Sn4Si4C5Ge3 in Pm, no. 6, nitrogen dopant on a carbon site (N_{C}) (next to 2 Si and 2 Sn), 1 of 10 replaced by DFT-r2SCAN -> D(E) averaged from about 0.4 eV below to about 0.4 eV above EF 0.115 states/eV per atom
Hf2CN in P4/mmm, Cl substituting for N, 1 in 8 by DFT-PBE -> D(E) averaged from about 0.4 eV below to about 0.4 eV above EF 0.233 states/eV per atom
Mo6IrCu in P4/mmm by DFT-PBEsol -> D(E) averaged from about 0.4 eV below to about 0.4 eV above EF 0.842 states/eV per atom
hexagonal Laves phase YOs2 by optB88-vdW -> D(E) averaged from about 0.4 eV below to about 0.4 eV above EF 0.926 states/eV per atom
C54 TiSi2 in Fddd by DFT-r2SCAN -> D(E) averaged from about 0.4 eV below to about 0.4 eV above EF 0.330 states/eV per atom
PtNiCuAl3 in P4mm, no. 99 by DFT (LDA) -> D(E) averaged from about 0.4 eV below to about 0.4 eV above EF 0.303 states/eV per atom
Ti2AlGaO6 in R3, no. 146 by DFT-PBE -> D(E) averaged from about 0.4 eV below to about 0.4 eV above EF 0.503 states/eV per atom, spin polarization near the Fermi level 98.20 %, highest spin moment of any atom 1.119 μB
Cs2CrS2 in Ibam, no. 72, bromine dopant on a sulfur site (Br_{S}), 25% Br-doped by DFT-PBE (remark: doubtful) -> D(E) averaged from about 0.4 eV below to about 0.4 eV above EF 0.266 states/eV per atom, spin polarization near the Fermi level 97.62 %